Computed values

Formula & Space group & Case & Method & Phonon-limited resistivity at 300 K [μΩ cm] \\
\hline
hexagonal Rh3W & No. 194 & - & r²SCAN & 22 \\
La2RhAu & R3m & - & r²SCAN & 63 \\
cubic W2VTi & No. 216 & - & r²SCAN & 13 \\
YTaSb & P4/nmm & - & r²SCAN & 20 \\
orthorhombic MoW2Zr2Ta & No. 38 & - & PBEsol & 27 \\
HfRhSi2 & Pmn21 & on the lattice of HfNiSi2 & PBEsol & 54 \\
B3N2As & P3m1 & at 2 GPa & r²SCAN & 25 \\
orthorhombic V3CN2 & No. 46 & - & r²SCAN & 29 \\